Calculated properties

| Compound | System | Method | Remark | Formation energy from bulk corundum (α, R-3c) and free H2O molecules at 0 K [meV per cation] | Energy of the crystal that it was cut from relative to the bulk α (corundum, R-3c) phase [meV per cation] |
|---|---|---|---|---|---|
| free-standing θ-Al2O3(100) slab (C2/m) with 6 cation layers | indexed on a 11.8 × 2.9 × 5.6 Å cell, 2×1 cell, with 3 H2O taken up on each face per 33 Å² cell | one-shot HSE06 on r2SCAN+rVV10 orbitals and geometries | not checked against measurements | 11.1 | 45.1 |